{"compound": "Zr₄RhGe", "space_group": "I422", "method": "HSE06", "density of states within about 0.4 eV of the Fermi energy [states/eV per atom]": 0.742}